Compound & Symmetry & Case & Theory & Result \\
\hline
β-GaS & - & +2.4% shear, axes [11̄00] and [0001] & PET-MAD-S 1.6+D3(BJ) (machine-learned potential) & strain energy Es 0.310 meV/atom; shear component of the stress tensor 0.193 GPa \\
delafossite CuAlO₂ & R3̄m, #166 & +2% strain applied along the [0001] axis & rigid-ion Morse (force field) & strain energy Es 8.720 meV/atom; axial stress under uniaxial loading (tensile positive) 13.75 GPa \\
InGa5BAs7 & R3m & +3% uniaxial strain along [0001] & r2SCAN+rVV10 & strain energy Es 9.088 meV/atom; axial stress under uniaxial loading (tensile positive) 4.404 GPa \\
FeCo₂AlC & P4/mmm, #123 & (100)-plane biaxial strain: +1% & MACE-MPA-0 (machine-learned potential) & strain energy Es 2.729 meV/atom; average in-plane stress (tensile positive) 4.100 GPa \\
As2SSe2 & R-3m & -3% biaxial strain in the (0001) plane & rVV10 & strain energy Es 16.44 meV/atom; average in-plane stress (tensile positive) -3.923 GPa \\
SnS & Pnma & +1.2% uniaxial strain along [001] & DFT-PBEsol & strain energy Es 0.185 meV/atom; axial stress under uniaxial loading (tensile positive) 0.291 GPa \\
rhombohedral BaTiO3 & R3m & -2.4% uniaxial strain along [1-100] & DFT-PBEsol & strain energy Es 5.655 meV/atom; axial stress under uniaxial loading (tensile positive) -6.247 GPa \\
ordered Hf₀.₅Ti₀.₅S₂ & P3̄m1, #164 & (0001)-plane biaxial strain: +2.4% & rev-vdW-DF2 & strain energy Es 11.53 meV/atom; average in-plane stress (tensile positive) 3.642 GPa \\